Computed values

compound; symmetry; case; theory; result
Ti2Ni3; C2/m; -; MACE-MPA-0 (machine-learned potential); lowest optical phonon frequency at Γ (imaginary shown as negative) 119.4 cm⁻¹
Ba2NF; R-3m; -; PET-OMAD-S (machine-learned potential); "stiffness matrix element C44 17.42 GPa; ν (Hill average) 0.294; longitudinal wave velocity of the polycrystalline aggregate 3.547 km s⁻¹; transverse elastic wave velocity in the polycrystal 1.916 km s⁻¹; Debye temperature from elastic wave velocities 225.5 K"
CsRbMg3SiAs4; P2; [010], [100] shear strain component = +1.5%; r²SCAN; static dielectric constant ε_0 11.8
W2Ru2CuAl3; P4mm; -; r²SCAN; room-temperature resistivity 57.8 μΩ cm